Calculated properties

| Crystal | Symmetry | System | Theory | Remark | Result |
|---|---|---|---|---|---|
| NaLiTe2 | P63/mmc | (0001)-plane biaxial strain: +0.75% | GGA-PBEsol | doubtful | D(E) averaged from about 0.2 eV below to about 0.2 eV above EF 0.055 states/eV per atom |
| Si3C2Ge | I-4m2 | (001)-plane biaxial strain: -4.5% | vdW-DF-cx | - | D(E) averaged from about 0.2 eV below to about 0.2 eV above EF 0.275 states/eV per atom |
| Cs2CuF6 | Fm-3m | (001) in-plane biaxial strain of -4.5%, no out-of-plane cell relaxation | rSCAN | - | D(E) averaged from about 0.2 eV below to about 0.2 eV above EF 0.494 states/eV per atom; spin polarization near the Fermi level 100 %; largest local magnetic moment (spin contribution) 0.565 Bohr magnetons |
| In2SbBi | P4mm | +2.4% biaxial strain in the (110) plane | revPBE+D3(BJ) | doubtful | D(E) averaged from about 0.2 eV below to about 0.2 eV above EF 0.313 states/eV per atom |
| GeSe | F-43m | - | SCAN | - | D(E) averaged from about 0.2 eV below to about 0.2 eV above EF 0.144 states/eV per atom |
| HfTiNbN3 | P3m1 | - | r²SCAN | - | D(E) averaged from about 0.2 eV below to about 0.2 eV above EF 0.374 states/eV per atom |
| NaTi2CAs | P4mm | in the unit cell of NaTi2CP | GGA-PBEsol | doubtful | D(E) averaged from about 0.2 eV below to about 0.2 eV above EF 0.439 states/eV per atom |
| NiAs-type PtSn | - | - | SCAN | - | D(E) averaged from about 0.2 eV below to about 0.2 eV above EF 0.336 states/eV per atom; mean Fermi speed 10.43 10⁵ m/s |
| Pt2NiPdGe2Si2 | Pm | +2.25% shear strain between [100] and [001] | GGA-PBEsol | - | D(E) averaged from about 0.2 eV below to about 0.2 eV above EF 0.294 states/eV per atom; E_strained − E_unstrained 2.378 meV per atom; shear stress 2.285 GPa |
| Y2CuO4 | I4/mmm | under an applied pressure of 6 GPa | GGA-PBEsol | doubtful | D(E) averaged from about 0.2 eV below to about 0.2 eV above EF 0.095 states/eV per atom |
| Ni4SiGe3 | Pm | - | WC | - | D(E) averaged from about 0.2 eV below to about 0.2 eV above EF 0.298 states/eV per atom |
| AuGeN | P63mc | - | GGA-PBE | - | D(E) averaged from about 0.2 eV below to about 0.2 eV above EF 0.197 states/eV per atom |
| Ge2SiC | Cm | under uniaxial strain of +4.5% in the [001] direction, other dimensions fixed | vdW-DF-cx | - | D(E) averaged from about 0.2 eV below to about 0.2 eV above EF 0.097 states/eV per atom |
| ZrZn3 | Pm-3m | - | AM05 | - | D(E) averaged from about 0.2 eV below to about 0.2 eV above EF 0.627 states/eV per atom; mean Fermi speed 4.391 10⁵ m/s; VRH shear modulus G 66.35 GPa; VRH Young's modulus 168.7 GPa; elastic stiffness constant C11 173.8 GPa; elastic stiffness constant C12 97.80 GPa |
| Lu6GaAlC2 | P4/mmm | - | PBE+SOC | doubtful | D(E) averaged from about 0.2 eV below to about 0.2 eV above EF 0.162 states/eV per atom |
| GeInSbSe4 | I-4m2 | - | rSCAN | doubtful | D(E) averaged from about 0.2 eV below to about 0.2 eV above EF 0.115 states/eV per atom |
| Co2Ru3Al5 | Cmmm | - | GGA-PBEsol | - | D(E) averaged from about 0.2 eV below to about 0.2 eV above EF 0.653 states/eV per atom |
| beta-TaRu | - | - | vdW-DF-cx | - | D(E) averaged from about 0.2 eV below to about 0.2 eV above EF 1.495 states/eV per atom |
| KSb2 | Fd-3m | - | r²SCAN | doubtful | D(E) averaged from about 0.2 eV below to about 0.2 eV above EF 0.835 states/eV per atom |
| Sr2NbWO6 | P4/m | under an applied pressure of 4 GPa | r²SCAN | - | D(E) averaged from about 0.2 eV below to about 0.2 eV above EF 0.237 states/eV per atom |
| Ag3Co | Imm2 | - | GGA-PBEsol | - | D(E) averaged from about 0.2 eV below to about 0.2 eV above EF 1.021 states/eV per atom; mean Fermi speed 2.631 10⁵ m/s; spin polarization near the Fermi level -69.59 %; largest local magnetic moment (spin contribution) 1.671 Bohr magnetons |
| NbS2 | - | sheet | GGA-PBE | doubtful | D(E) averaged from about 0.2 eV below to about 0.2 eV above EF 0.592 states/eV per atom |
| TiMoSe4 | P-6m2 | in the unit cell of WMoSe4 | rev-vdW-DF2 | - | D(E) averaged from about 0.2 eV below to about 0.2 eV above EF 0.240 states/eV per atom |
| L12 NbRh3 | - | under an applied pressure of 7.5 GPa | RPBE | - | D(E) averaged from about 0.2 eV below to about 0.2 eV above EF 0.592 states/eV per atom; mean Fermi speed 5.101 10⁵ m/s |
| Mg7Sn | P-6m2 | in the unit cell of Mg7Al | vdW-DF-cx | - | D(E) averaged from about 0.2 eV below to about 0.2 eV above EF 0.441 states/eV per atom |
| Cr3FeAs4 | P2/m | - | GGA-PBEsol | - | D(E) averaged from about 0.2 eV below to about 0.2 eV above EF 0.683 states/eV per atom; spin polarization near the Fermi level 6.49 %; largest local magnetic moment (spin contribution) 2.406 Bohr magnetons |
| TiTaCu2 | Pmm2 | - | RPBE | - | D(E) averaged from about 0.2 eV below to about 0.2 eV above EF 0.732 states/eV per atom; mean Fermi speed 3.466 10⁵ m/s |
| AgIn | Pm-3m | in the unit cell of AgCd | WC | - | D(E) averaged from about 0.2 eV below to about 0.2 eV above EF 0.375 states/eV per atom; mean Fermi speed 11.78 10⁵ m/s |
| KSrFe4As4 | C2/m | - | AM05 | - | D(E) averaged from about 0.2 eV below to about 0.2 eV above EF 0.826 states/eV per atom |
| BaHgPb | C2/m | (001) in-plane biaxial strain of +4.5%, no out-of-plane cell relaxation | GGA-PBE | doubtful | D(E) averaged from about 0.2 eV below to about 0.2 eV above EF 0.330 states/eV per atom |
| WTiS3Se | P3m1 | - | DFT-LDA | - | D(E) averaged from about 0.2 eV below to about 0.2 eV above EF 0.284 states/eV per atom |
| W2MoN3 | P-6m2 | uniaxial [1-100] strain of -1% | GGA-PBEsol | - | D(E) averaged from about 0.2 eV below to about 0.2 eV above EF 0.535 states/eV per atom; E_strained − E_unstrained 1.880 meV per atom; uniaxial stress (tension positive) -5.605 GPa |